Computed values

crystal & symmetry & method & remark & Wiedemann–Franz electronic thermal conductivity at 300 K [W/m-K] & bulk-to-shear modulus ratio & longitudinal sound velocity [km/s] & S-wave velocity VS [km/s] & vm [km/s] & Debye characteristic temperature [K] & lower limit of lattice thermal conductivity [W/m-K] \\
\hline
LuAu2In & Fm-3m & DFT (r2SCAN) & metallic, and in good metals electrons carry most of the heat & 41 & 4.70 & 3.16 & 1.29 & 1.45 & 159 & 0.43 \\
Au₃K₂ & Immm & DFT (r2SCAN) & metallic, and in good metals electrons carry most of the heat & 45 & 2.43 & 2.75 & 1.42 & 1.58 & 157 & 0.34 \\
orthorhombic SnAg₃ & - & DFT (r2SCAN) & metallic, and in good metals electrons carry most of the heat & 76 & 3.40 & 3.57 & 1.64 & 1.85 & 207 & 0.54 \\
RuTi₅ & P4/mmm & DFT (r2SCAN) & metallic, and in good metals electrons carry most of the heat & 13 & 2.16 & 6.10 & 3.26 & 3.64 & 427 & 1.1 \\